Calculated properties

interstitial Fe in a-SiCN:H with 39 at.% H, defect charge 0, ensemble average over cells; DD-PBE0 on r2SCAN geometries (remark: not checked against measurements; the glass is a bond-switching model; charge or spin leaves the guest in some cells; an electronic state is unsure); barrier to migrate 10 Å from its lowest site 2.73 eV
ZrSiO4 with an amorphous structure, one Ar atom, at one cell's bottleneck, in a ring of 2 Zr, 3 Si and 5 O atoms, centred 1.68 Å from the nearest atom of the undisturbed glass, closest contact Ar to O 2.59 Å; r2SCAN+rVV10 (remark: a learned potential made the glass; bonds of the glass change); length of the hop over the barrier 4.7 Å; largest net move of an atom of the glass in the hop over the barrier 0.5 Å; barrier of that single hop from its shallower side (at coarser settings) 2.29 eV; barrier of that single hop from its deeper side (at coarser settings) 2.32 eV
amorphous Si2N2O with 1.7 × 10¹⁴ NH2/cm², 3.4 × 10¹⁴ OH/cm² and 3.4 × 10¹⁴ NH/cm², etch step (*N)(*O)2Si(NH2) + HF(g) + HF(g) → (*N)(*O)2SiF + HF(g) + NH3(g) (HF replacing NH2, with a second HF as the proton's relay), reacting Si: initial d(Si-O) = 1.63, 1.64 Å, d(Si-N) = 1.71, 1.72 Å, 1.71 Å bond broken, 1.18 nm² supercell; HSE06-D3(BJ)//r2SCAN+rVV10 (remark: its edge-sharing tetrahedra may be unusually reactive; one patch of a glass that a learned potential made; one site of one small amorphous model; the surface is metastable, as it has a lower form); computed gap of the thin slab with its surface states (after the step, with any gaseous product gone) 5.27 eV; highest occupied level of the slab (after the step, with any gaseous product gone, relative to vacuum) -6.61 eV; lowest unoccupied level of the slab (after the step, with any gaseous product gone, relative to vacuum) -1.34 eV
rutile GeO2 (P42/mnm), W on Ge's site, charge +1, spin 1/2, about D2h symmetry, nucleus: O with 3 Ge at 1.87 to 1.91 Å, 4.42 Å from the atom with the most spin, mean of 8 alike; PBEsol on HSE06 geometries; isotropic ¹⁷O hyperfine coupling a -0.78 MHz; axial ¹⁷O hyperfine coupling b (A∥ = a + 2b) -0.52 MHz; quadrupole coupling eQVzz/h of ¹⁷O 7.81 MHz; net spin on the atom (in its Voronoi cell) 0.002 electrons
amorphous Ga2O3, O atom (bonded to 3 Ga; 2.96 Å from the defect) at an O vacancy holding one H (charge +1; as H on metal; the missing O was bonded to 3 Ga; nearest metals Ga at 1.7 Å, Ga at 1.9 Å, Ga at 2.3 Å, Ga at 3.0 Å and Ga at 3.7 Å); LAK on r2SCAN geometries (remark: such values missed their lab check; a learned potential made the glass); quadrupole coupling C_Q of ¹⁷O 5.96 MHz
amorphous oxide of Ga and Zn in the atomic ratio 1:1, O atom (bonded to 2 Ga and 1 Zn at 1.84 to 1.99 Å) (the higher in coupling of 2 such), quenched structure 6, no defects; LAK on r2SCAN geometries (remark: such values missed their lab check; a learned potential made the glass); quadrupole coupling C_Q of ¹⁷O 4.93 MHz
MFM capacitor at V = 0 (film: Pca21 HfO2 (111), both electrodes: Ru (0001)), 6 cation planes thick, hcp Ru strained to fit the film, abrupt single-domain model, polarization counted from cubic fluorite, with 1/2 N added for each outermost cation at its top interface, polarized away from the top interface; PBEsol with a finer k-mesh on r2SCAN+rVV10 geometries (remark: not checked against measurements; includes any change in the interface's reconstruction); energy change from the stoichiometric interface (relative to N2 at 0 K, uncorrected) -0.55 eV per N added
HfSiO4 (I4_1/amd, No. 141), nearest-neighbor Y_Hf–F_O pair, charge -1, spin 1/2, about Cs symmetry, nucleus: O with 1 Si at 1.64 Å and 2 Hf at 2.12 to 2.18 Å, 2.88 Å from the atom with the most spin; HSE06 (remark: this charge is never the stable one); net p spin on the atom (in its PAW sphere) 0.033 electrons
MFM capacitor at V = 0 (film: Pca21 Hf0.5Zr0.5O2 (001), both electrodes: W (110)), 8 cation planes thick, ordered alloy, bcc W strained to fit the film, abrupt single-domain model, polarization counted from cubic fluorite, with Ti in place of the metal of the electrode's first plane at its top interface, at the top electrode; TASK on r2SCAN+rVV10 geometries (remark: the same calculation in r2SCAN+rVV10 missed its lab check; a band edge is near the Fermi level in r2SCAN+rVV10, so carriers may spill into the film; electrons in the film probably pin an interface's barrier; includes any change in the interface's bonding); change in the electron barrier on polarization switching (pointing away from the electrode minus toward it) 1.14 eV
reaction HCl* → Cl* + H* on Si-terminated IrSi(011) (axes b < a < c) precovered with 5.1 OH per nm², simulation cell of 1.57 nm² in the surface plane; optB88-vdW//rev-vdW-DF2 (remark: not checked against measurements); reaction energy (each species adsorbed separately) -0.64 eV
diamond-cubic Ge (Fd-3m), Si on Ge's site next to a vacancy of Ge, net spin 2 μB at charge -2 and 1 μB at charge -3; DD-r2SCAN (remark: the spin is unsure; the pair isn't bound at some charges; depends on the cell's size; such barriers missed their lab check, and real ones can be far lower); Marcus capture barrier (electron capture at charge -2) 0.04 eV
the gas-phase dissociative electron attachment e⁻ + Fe(cod) → Fe⁻ + cod, cod: 1,5-cyclooctadiene; PBE0-D3(BJ)//ωB97X-D3(BJ) (remark: not checked against measurements); thermochemical threshold energy at 0 K 0.85 eV